At the HSE12s level, a slab model of the (010) surface of La5FeAg2 (thickness ≈ 12 Å, indices referred to the ordered cell, Ce substituted for the outermost La) shows a workfunction of 3.14 eV.
According to N12, the (110) surface of Sc2ZnGa (Fm-3m) (4.7 Å film) has a workfunction of 3.36 eV.
At the DFT (r2SCAN) level, BaIrAs2(001) surface (No. 63) (11.3 Å thick film) shows a workfunction of 3.30 eV.
According to HISS, the (110) surface of W2Mo13 (P-1) (8.4 Å film) (remark: doubtful: a label or description may not fit the structure that was computed) has a workfunction of 3.57 eV.
At the DFT (LDA) level, Sc5GaTe4(110) surface (No. 87) (12.9 Å thick film) (remark: doubtful) shows a workfunction of 3.52 eV.
According to DFT (PBEsol), ScTi2N2(010) surface (No. 71) (4.1 Å thick film) has a workfunction of 2.95 eV.
At the optB86b-vdW level, the (10-11) surface of Pd2AuSn4 (R-3m) (11.2 Å film) (remark: doubtful) shows a workfunction of 4.43 eV.
At the DFT (PBEsol) level, a slab model of the (010) surface of Ni5Si (~11 Å thick, outermost Ni replaced by Pt) shows a workfunction of 5.31 eV.